formula & space group & method & remark & e$_{14}$ [C m⁻²] & e$_{25}$ [C m⁻²] & e$_{36}$ [C m⁻²] \\
\hline
BiC$_4$N$_4$RbS$_4$ & P2$_1$2$_1$2, orthorhombic & DFT-r2SCAN & signs depend on the cell's orientation & -0.10 & -0.10 & -0.04 \\